Within rev-vdW-DF2, Hf substituting for one Ir atom at a depth of 0.6 Å in Si-terminated IrSi(011) (shortest axis b, longest axis c, hafnium relaxes out of the lattice site) (remark: this method missed its lab check on pure metals; reference state: a whole plane shifted sideways, so it may depend on the slab's size) is found to have a segregation energy (from the like site 3.5 Å deep, negative if this site is favored) of 0.17 eV.
cubic Re3As7 (Im-3m) (r2SCAN-relaxed structure) was studied in r²SCAN+SOC + Boltzmann transport with a constant mean free path (remark: not checked against measurements), where its transverse orbital magnetoresistance Δρ/ρ (averaged over three axes, with field times mean free path at 100 T nm) equals 4.8 %, its transverse orbital magnetoresistance Δρ/ρ (averaged over three axes, with field times mean free path at 1000 T nm) equals 150 %, its longitudinal orbital magnetoresistance Δρ/ρ (averaged over three axes, with field times mean free path at 100 T nm) equals 2.4 % and its longitudinal orbital magnetoresistance Δρ/ρ (averaged over three axes, with field times mean free path at 1000 T nm) equals 30 %.
Within DFT-PBEsol, interstitial As in ZrSiO4 (I41/amd) (in the lowest form on its migration path) (remark: a rival form or path lies close; not checked against measurements) is found to have a relaxation volume (charge -1, Fermi level at the valence band top) of 14.4 Å³ and a relaxation volume (charge -1, Fermi level at the conduction band bottom) of 10.2 Å³.
Within rev-vdW-DF2, a bilayer of WSSe (Se-W-S from the bottom) on MoSSe (S-Mo-Se from the bottom) in AbA AcA stacking (sites lettered from the bottom, anions in capitals, strained to a common lattice) (remark: not checked against measurements) is found to have an electrostatic potential step (vacuum above minus below) of 41.1 mV.
Within r²SCAN-D4//ωB97X-D3(BJ), the gas-phase dissociation GeCl2(NCMe) → GeCl(NCMe) + Cl (NCMe: acetonitrile) (remark: not checked against measurements) is found to have a bond dissociation energy at 0 K of 3.96 eV.
Within DD-PBE0 on HSE06 geometries, N_i in monoclinic hafnium zirconate (HfZrO4) (Pc) (polar orthorhombic phase, Hf and Zr in alternate (001) planes, charge 0, spin 1/2, about C1 symmetry, nucleus: N with 1 O at 1.34 Å, 1 Hf at 2.11 Å and 2 Zr at 2.12 to 2.89 Å, part of the defect and with the most spin) is found to have an isotropic ¹⁴N hyperfine coupling a of 23.2 MHz, an axial ¹⁴N hyperfine coupling b (A∥ = a + 2b) of 36.9 MHz, a quadrupole coupling eQVzz/h of ¹⁴N of -6.13 MHz and a net spin on the atom (in its Voronoi cell) of 0.686 electrons.
Within DFT-HSE06, Ga_Si in quartz (silicon(IV) oxide) (P3221) (charge +1, spin 1, about C1 symmetry, nucleus: O with 2 Si at 1.59 to 1.64 Å, 2.56 Å from the atom with the most spin) (remark: HSE06, which gave the structure, may spread the hole too far) is found to have an isotropic ¹⁷O hyperfine coupling a of -0.83 MHz, an axial ¹⁷O hyperfine coupling b (A∥ = a + 2b) of -4.24 MHz, a quadrupole coupling eQVzz/h of ¹⁷O of -5.08 MHz, a field-gradient asymmetry η of 0.31, a net spin on the atom (in its Voronoi cell) of 0.045 electrons and a net s spin on the atom (in its PAW sphere) of 0.001 electrons.
The reaction Si-H* + Ir(acac)3 → Si-Ir(acac)2* + Hacac (ligand exchange on a hydrogen-ended surface) on Si(100)-(2×1)-H with singly H-terminated dimer atoms (1.18 nm² simulation cell) was studied in HSE06-D3(BJ)//r²SCAN+rVV10 with a ωB97M-V cluster correction (remark: not checked against measurements; a structure isn't fully relaxed; crowded by its periodic images), where its transition-state energy (relative to the separated reactants) equals 1.02 eV.